Simulation summary

orthorhombic TaNiRuPt (No. 47) | r2SCAN | formation energy -0.51 eV/atom
triclinic Ba2Cu2RhF12 (No. 2) | r²SCAN+U | formation energy -2.72 eV/atom
Cu2FeGeS4 (I-4) | r2SCAN | formation energy -0.47 eV/atom
orthorhombic Rh (No. 63) | r2SCAN | formation energy 0.11 eV/atom